Simulation summary

tetragonal TaNbWMo in P4/nmm, #129 by RPA@r²SCAN => energy relative to the P4mm ordering -1.251 meV/atom